Formula; Space group; System; Functional; Remark; Result
ordered BaHf0.5Zr0.5O3; P4/mmm, #123; (110) in-plane biaxial strain of -1.6%; SCAN; -; "energy difference ΔE with respect to the unstrained lattice 8.847 meV/atom; direction-averaged in-plane stress σ_ip (positive for tension) -5.934 GPa"
WMoO5; Amm2, #38; (001) in-plane biaxial strain of +2.4%; SevenNet-0 (machine-learned potential); -; "energy difference ΔE with respect to the unstrained lattice 17.91 meV/atom; direction-averaged in-plane stress σ_ip (positive for tension) 8.141 GPa"
VSe2; P-3m1, #164; [11-20], [1-100] shear strain component = +6.75%; PBE+D3(BJ); doubtful; energy difference ΔE with respect to the unstrained lattice 14.79 meV/atom
ordered Ge0.25Si0.75; P-4m2, #115; (001) in-plane biaxial strain of -4.5%; PET-OMat-S (machine-learned potential); -; "energy difference ΔE with respect to the unstrained lattice 43.48 meV/atom; direction-averaged in-plane stress σ_ip (positive for tension) -7.641 GPa"